Computed values

According to r2SCAN meta-GGA, the (112) surface of Sc3HfSiO4(AsO4)3 [P-4m2] has a surface energy γ of 1.88 J m-2.